Relaxed structures from a DFT study of Mo3Al (Pm-3n); Cr3Si-type structure, in tension along [100]

They can include metastable forms, forms that only their symmetry keeps from distorting, and reference structures, such as a clean host or a free molecule. Many lattices were held, and may come from another functional.

The crystal (Mo3Al), relaxed in r2SCAN with its tensile strain held at 1% and its other strains free:
{"group": "P4_2/mmc", "cell": {"a": 4.935, "c": 4.995}, "sites": [["Al", "2c", 0, 0.5, 0], ["Mo", "2e", 0, 0, 0.25], ["Mo", "4k", 0.2498, 0.5, 0.5]]}

The crystal (Mo3Al), relaxed in r2SCAN with its tensile strain held at 2.5% and its other strains free:
{"group": "P4_2/mmc", "cell": {"a": 4.92, "c": 5.069}, "sites": [["Al", "2c", 0, 0.5, 0], ["Mo", "2e", 0, 0, 0.25], ["Mo", "4k", 0.2494, 0.5, 0.5]]}

The crystal (Mo3Al), relaxed in r2SCAN with its tensile strain held at 5% and its other strains free:
{"group": "P4_2/mmc", "cell": {"a": 4.897, "c": 5.193}, "sites": [["Al", "2c", 0, 0.5, 0], ["Mo", "2e", 0, 0, 0.25], ["Mo", "4k", 0.2488, 0.5, 0.5]]}

The crystal (Mo3Al), relaxed in r2SCAN with its tensile strain held at 7.5% and its other strains free:
{"group": "P4_2/mmc", "cell": {"a": 4.876, "c": 5.316}, "sites": [["Al", "2c", 0, 0.5, 0], ["Mo", "2e", 0, 0, 0.25], ["Mo", "4k", 0.2485, 0.5, 0.5]]}

The crystal (Mo3Al), relaxed in r2SCAN with its tensile strain held at 10% and its other strains free:
{"group": "P4_2/mmc", "cell": {"a": 4.857, "c": 5.44}, "sites": [["Al", "2c", 0, 0.5, 0], ["Mo", "2e", 0, 0, 0.25], ["Mo", "4k", 0.2482, 0.5, 0.5]]}

The crystal (Mo3Al), relaxed in r2SCAN with its tensile strain held at 12.5% and its other strains free:
{"group": "P4_2/mmc", "cell": {"a": 4.839, "c": 5.564}, "sites": [["Al", "2c", 0, 0.5, 0], ["Mo", "2e", 0, 0, 0.25], ["Mo", "4k", 0.248, 0.5, 0.5]]}

The crystal (Mo3Al), relaxed in r2SCAN with its tensile strain held at 15% and its other strains free:
{"group": "P4_2/mmc", "cell": {"a": 4.822, "c": 5.687}, "sites": [["Al", "2c", 0, 0.5, 0], ["Mo", "2e", 0, 0, 0.25], ["Mo", "4k", 0.2477, 0.5, 0.5]]}

The crystal (Mo3Al), relaxed in r2SCAN with its tensile strain held at 17.5% and its other strains free:
{"group": "P4_2/mmc", "cell": {"a": 4.804, "c": 5.811}, "sites": [["Al", "2c", 0, 0.5, 0], ["Mo", "2e", 0, 0, 0.25], ["Mo", "4k", 0.247, 0.5, 0.5]]}

The crystal (Mo3Al), relaxed in r2SCAN with its tensile strain held at 20% and its other strains free:
{"group": "P4_2/mmc", "cell": {"a": 4.787, "c": 5.935}, "sites": [["Al", "2c", 0, 0.5, 0], ["Mo", "2e", 0, 0, 0.25], ["Mo", "4k", 0.2462, 0.5, 0.5]]}

The crystal (Mo3Al), relaxed in r2SCAN with its tensile strain held at 22.5% and its other strains free:
{"group": "P4_2/mmc", "cell": {"a": 4.77, "c": 6.058}, "sites": [["Al", "2c", 0, 0.5, 0], ["Mo", "2e", 0, 0, 0.25], ["Mo", "4k", 0.2454, 0.5, 0.5]]}

The crystal (Mo3Al), relaxed in r2SCAN with its tensile strain held at 25% and its other strains free:
{"group": "P4_2/mmc", "cell": {"a": 4.754, "c": 6.182}, "sites": [["Al", "2c", 0, 0.5, 0], ["Mo", "2e", 0, 0, 0.25], ["Mo", "4k", 0.2445, 0.5, 0.5]]}

The crystal (Mo3Al), relaxed in r2SCAN with its tensile strain held at 30% and its other strains free:
{"group": "P4_2/mmc", "cell": {"a": 4.728, "c": 6.429}, "sites": [["Al", "2c", 0, 0.5, 0], ["Mo", "2e", 0, 0, 0.25], ["Mo", "4k", 0.2423, 0.5, 0.5]]}

The crystal (Mo3Al), relaxed in r2SCAN with its tensile strain held at 32.5% and its other strains free:
{"group": "P4_2/mmc", "cell": {"a": 4.715, "c": 6.553}, "sites": [["Al", "2c", 0, 0.5, 0], ["Mo", "2e", 0, 0, 0.25], ["Mo", "4k", 0.2411, 0.5, 0.5]]}

The crystal (Mo3Al), relaxed in r2SCAN with its tensile strain held at 35% and its other strains free:
{"group": "P4_2/mmc", "cell": {"a": 4.703, "c": 6.676}, "sites": [["Al", "2c", 0, 0.5, 0], ["Mo", "2e", 0, 0, 0.25], ["Mo", "4k", 0.2399, 0.5, 0.5]]}

The crystal (Mo3Al), relaxed in r2SCAN with its tensile strain held at 27.5% and its other strains free:
{"group": "P4_2/mmc", "cell": {"a": 4.741, "c": 6.306}, "sites": [["Al", "2c", 0, 0.5, 0], ["Mo", "2e", 0, 0, 0.25], ["Mo", "4k", 0.2434, 0.5, 0.5]]}

The crystal (Mo3Al), relaxed in PBEsol with its tensile strain held at 1% and its other strains free:
{"group": "P4_2/mmc", "cell": {"a": 4.911, "c": 4.971}, "sites": [["Al", "2c", 0, 0.5, 0], ["Mo", "2e", 0, 0, 0.25], ["Mo", "4k", 0.2498, 0.5, 0.5]]}

The crystal (Mo3Al), relaxed in PBEsol with its tensile strain held at 2.5% and its other strains free:
{"group": "P4_2/mmc", "cell": {"a": 4.896, "c": 5.044}, "sites": [["Al", "2c", 0, 0.5, 0], ["Mo", "2e", 0, 0, 0.25], ["Mo", "4k", 0.2494, 0.5, 0.5]]}

The crystal (Mo3Al), relaxed in PBEsol with its tensile strain held at 5% and its other strains free:
{"group": "P4_2/mmc", "cell": {"a": 4.873, "c": 5.167}, "sites": [["Al", "2c", 0, 0.5, 0], ["Mo", "2e", 0, 0, 0.25], ["Mo", "4k", 0.2488, 0.5, 0.5]]}

The crystal (Mo3Al), relaxed in PBEsol with its tensile strain held at 7.5% and its other strains free:
{"group": "P4_2/mmc", "cell": {"a": 4.852, "c": 5.29}, "sites": [["Al", "2c", 0, 0.5, 0], ["Mo", "2e", 0, 0, 0.25], ["Mo", "4k", 0.2484, 0.5, 0.5]]}

The crystal (Mo3Al), relaxed in PBEsol with its tensile strain held at 10% and its other strains free:
{"group": "P4_2/mmc", "cell": {"a": 4.834, "c": 5.413}, "sites": [["Al", "2c", 0, 0.5, 0], ["Mo", "2e", 0, 0, 0.25], ["Mo", "4k", 0.2481, 0.5, 0.5]]}

The crystal (Mo3Al), relaxed in PBEsol with its tensile strain held at 12.5% and its other strains free:
{"group": "P4_2/mmc", "cell": {"a": 4.816, "c": 5.537}, "sites": [["Al", "2c", 0, 0.5, 0], ["Mo", "2e", 0, 0, 0.25], ["Mo", "4k", 0.2478, 0.5, 0.5]]}

The crystal (Mo3Al), relaxed in PBEsol with its tensile strain held at 15% and its other strains free:
{"group": "P4_2/mmc", "cell": {"a": 4.799, "c": 5.66}, "sites": [["Al", "2c", 0, 0.5, 0], ["Mo", "2e", 0, 0, 0.25], ["Mo", "4k", 0.2473, 0.5, 0.5]]}

The crystal (Mo3Al), relaxed in PBEsol with its tensile strain held at 17.5% and its other strains free:
{"group": "P4_2/mmc", "cell": {"a": 4.781, "c": 5.783}, "sites": [["Al", "2c", 0, 0.5, 0], ["Mo", "2e", 0, 0, 0.25], ["Mo", "4k", 0.2467, 0.5, 0.5]]}

The crystal (Mo3Al), relaxed in PBEsol with its tensile strain held at 20% and its other strains free:
{"group": "P4_2/mmc", "cell": {"a": 4.765, "c": 5.906}, "sites": [["Al", "2c", 0, 0.5, 0], ["Mo", "2e", 0, 0, 0.25], ["Mo", "4k", 0.2461, 0.5, 0.5]]}

The crystal (Mo3Al), relaxed in PBEsol with its tensile strain held at 22.5% and its other strains free:
{"group": "P4_2/mmc", "cell": {"a": 4.748, "c": 6.029}, "sites": [["Al", "2c", 0, 0.5, 0], ["Mo", "2e", 0, 0, 0.25], ["Mo", "4k", 0.2454, 0.5, 0.5]]}

The crystal (Mo3Al), relaxed in PBEsol with its tensile strain held at 25% and its other strains free:
{"group": "P4_2/mmc", "cell": {"a": 4.732, "c": 6.152}, "sites": [["Al", "2c", 0, 0.5, 0], ["Mo", "2e", 0, 0, 0.25], ["Mo", "4k", 0.2446, 0.5, 0.5]]}

The crystal (Mo3Al), relaxed in PBEsol with its tensile strain held at 30% and its other strains free:
{"group": "P4_2/mmc", "cell": {"a": 4.705, "c": 6.398}, "sites": [["Al", "2c", 0, 0.5, 0], ["Mo", "2e", 0, 0, 0.25], ["Mo", "4k", 0.2431, 0.5, 0.5]]}

The crystal (Mo3Al), relaxed in PBEsol with its tensile strain held at 32.5% and its other strains free:
{"group": "P4_2/mmc", "cell": {"a": 4.691, "c": 6.521}, "sites": [["Al", "2c", 0, 0.5, 0], ["Mo", "2e", 0, 0, 0.25], ["Mo", "4k", 0.2422, 0.5, 0.5]]}

The crystal (Mo3Al), relaxed in PBEsol with its tensile strain held at 35% and its other strains free:
{"group": "P4_2/mmc", "cell": {"a": 4.678, "c": 6.644}, "sites": [["Al", "2c", 0, 0.5, 0], ["Mo", "2e", 0, 0, 0.25], ["Mo", "4k", 0.2412, 0.5, 0.5]]}

The crystal (Mo3Al), relaxed in PBEsol with its tensile strain held at 27.5% and its other strains free:
{"group": "P4_2/mmc", "cell": {"a": 4.718, "c": 6.275}, "sites": [["Al", "2c", 0, 0.5, 0], ["Mo", "2e", 0, 0, 0.25], ["Mo", "4k", 0.2439, 0.5, 0.5]]}

The crystal (Mo3Al), relaxed in RPBE with its tensile strain held at 1% and its other strains free:
{"group": "P4_2/mmc", "cell": {"a": 4.98, "c": 5.041}, "sites": [["Al", "2c", 0, 0.5, 0], ["Mo", "2e", 0, 0, 0.25], ["Mo", "4k", 0.2498, 0.5, 0.5]]}

The crystal (Mo3Al), relaxed in RPBE with its tensile strain held at 2.5% and its other strains free:
{"group": "P4_2/mmc", "cell": {"a": 4.965, "c": 5.116}, "sites": [["Al", "2c", 0, 0.5, 0], ["Mo", "2e", 0, 0, 0.25], ["Mo", "4k", 0.2494, 0.5, 0.5]]}

The crystal (Mo3Al), relaxed in RPBE with its tensile strain held at 5% and its other strains free:
{"group": "P4_2/mmc", "cell": {"a": 4.943, "c": 5.241}, "sites": [["Al", "2c", 0, 0.5, 0], ["Mo", "2e", 0, 0, 0.25], ["Mo", "4k", 0.2487, 0.5, 0.5]]}

The crystal (Mo3Al), relaxed in RPBE with its tensile strain held at 7.5% and its other strains free:
{"group": "P4_2/mmc", "cell": {"a": 4.922, "c": 5.366}, "sites": [["Al", "2c", 0, 0.5, 0], ["Mo", "2e", 0, 0, 0.25], ["Mo", "4k", 0.2483, 0.5, 0.5]]}

The crystal (Mo3Al), relaxed in RPBE with its tensile strain held at 10% and its other strains free:
{"group": "P4_2/mmc", "cell": {"a": 4.903, "c": 5.49}, "sites": [["Al", "2c", 0, 0.5, 0], ["Mo", "2e", 0, 0, 0.25], ["Mo", "4k", 0.2481, 0.5, 0.5]]}

The crystal (Mo3Al), relaxed in RPBE with its tensile strain held at 12.5% and its other strains free:
{"group": "P4_2/mmc", "cell": {"a": 4.885, "c": 5.615}, "sites": [["Al", "2c", 0, 0.5, 0], ["Mo", "2e", 0, 0, 0.25], ["Mo", "4k", 0.2478, 0.5, 0.5]]}

The crystal (Mo3Al), relaxed in RPBE with its tensile strain held at 15% and its other strains free:
{"group": "P4_2/mmc", "cell": {"a": 4.868, "c": 5.74}, "sites": [["Al", "2c", 0, 0.5, 0], ["Mo", "2e", 0, 0, 0.25], ["Mo", "4k", 0.2474, 0.5, 0.5]]}

The crystal (Mo3Al), relaxed in RPBE with its tensile strain held at 17.5% and its other strains free:
{"group": "P4_2/mmc", "cell": {"a": 4.85, "c": 5.865}, "sites": [["Al", "2c", 0, 0.5, 0], ["Mo", "2e", 0, 0, 0.25], ["Mo", "4k", 0.2467, 0.5, 0.5]]}

The crystal (Mo3Al), relaxed in RPBE with its tensile strain held at 20% and its other strains free:
{"group": "P4_2/mmc", "cell": {"a": 4.834, "c": 5.989}, "sites": [["Al", "2c", 0, 0.5, 0], ["Mo", "2e", 0, 0, 0.25], ["Mo", "4k", 0.2459, 0.5, 0.5]]}

The crystal (Mo3Al), relaxed in RPBE with its tensile strain held at 22.5% and its other strains free:
{"group": "P4_2/mmc", "cell": {"a": 4.818, "c": 6.114}, "sites": [["Al", "2c", 0, 0.5, 0], ["Mo", "2e", 0, 0, 0.25], ["Mo", "4k", 0.245, 0.5, 0.5]]}

The crystal (Mo3Al), relaxed in RPBE with its tensile strain held at 25% and its other strains free:
{"group": "P4_2/mmc", "cell": {"a": 4.803, "c": 6.239}, "sites": [["Al", "2c", 0, 0.5, 0], ["Mo", "2e", 0, 0, 0.25], ["Mo", "4k", 0.2441, 0.5, 0.5]]}

The crystal (Mo3Al), relaxed in RPBE with its tensile strain held at 30% and its other strains free:
{"group": "P4_2/mmc", "cell": {"a": 4.778, "c": 6.489}, "sites": [["Al", "2c", 0, 0.5, 0], ["Mo", "2e", 0, 0, 0.25], ["Mo", "4k", 0.2417, 0.5, 0.5]]}

The crystal (Mo3Al), relaxed in RPBE with its tensile strain held at 32.5% and its other strains free:
{"group": "P4_2/mmc", "cell": {"a": 4.765, "c": 6.613}, "sites": [["Al", "2c", 0, 0.5, 0], ["Mo", "2e", 0, 0, 0.25], ["Mo", "4k", 0.2404, 0.5, 0.5]]}

The crystal (Mo3Al), relaxed in RPBE with its tensile strain held at 27.5% and its other strains free:
{"group": "P4_2/mmc", "cell": {"a": 4.79, "c": 6.364}, "sites": [["Al", "2c", 0, 0.5, 0], ["Mo", "2e", 0, 0, 0.25], ["Mo", "4k", 0.243, 0.5, 0.5]]}
